Crystal & System & Method & Remark & E$_a$(from adsorbed state, 400 °C) in the Arrhenius rate law [eV] & log10 of the forward prefactor in s⁻¹ at 400 °C, with the adsorbed state as the initial state & log10(k/s⁻¹) from the adsorbed state at 400 °C & log10 of the reverse rate constant in s⁻¹ at 400 °C & k$_B$ T² d ln k$_{des}$/dT for the gaseous product at 400 °C [eV] & Base-10 logarithm of the Arrhenius A factor for release of the gaseous product from the surface, in s⁻¹, at 400 °C \\
\hline
amorphous SiO$_2$ film surface with an areal OH density of 4.1/nm² & reaction O-H* + MoO2Cl2 → O-MoO2Cl* + HCl at a full inhibitor layer of tris(dimethylamino)(methyl)silane (bound by SiMe(NMe2)3 + H* → SiC5H15N2* + C2H7N; 1.4 per nm²), less one molecule per cell,, 1.45 nm² cell, gas at 10 Pa & transition-state theory on r²SCAN+rVV10 & not checked against measurements; one patch of a glass that a learned potential made; the slab has a lower form; with estimated vibrations & 0.74 & 13.2 & 7.7 & 9.3 & 0.52 & 16.0 \\